Computed values

## O₆Pb₂SbSc in Imm2, #44, -2.4% (100) biaxial strain
GLLB-SC results
remark: doubtful
m_e*: 0.40 m0

## ordered Mg₀.₂Cd₀.₄Zn₀.₄O in R3m, #160
GGA-PBE results
a-axis lattice constant: 3.380 Å
lattice constant c: 42.40 Å
mass density: 5.461 g/cm³
mean nearest-neighbour distance: 2.044 Å